Computed values

crystal & case & method & remark & result \\
\hline
clean (10-10)-oriented AlN surface & surface Al atom (bonded to 3 N, and to Cl of the adsorbate; level with the adsorbate-free surface's top heavy atom; Al-N 1.78 to 1.90 Å, Al-adsorbate Cl 2.35 Å; one of 2 alike) beside intact adsorbed ZrCl4, coverage 1.08 × 10¹⁴ cm⁻² & r2SCAN ΔSCF on r2SCAN+rVV10 geometries & its lab check passed, but had no case like this & Al 2p3/2 relative binding energy (substrate line set to zero) 0.53 eV; Al 2p3/2 XPS shift due to initial-state effects, measured from the substrate's own peak 0.42 eV; Al 2p3/2 XPS shift due to final-state effects, measured from the substrate's own peak 0.11 eV \\
Ir(acac)3 adsorbed on Si-terminated IrSi(011) (axes b < a < c) & acac: acetylacetonate & RPBE//rev-vdW-DF2 & the same calculation in rev-vdW-DF2 missed its lab check & adsorption energy E_ads (negative = bound) 0.66 eV; formation energy referenced to solid Ir and gas-phase CH4, H2O and H2 20.88 eV \\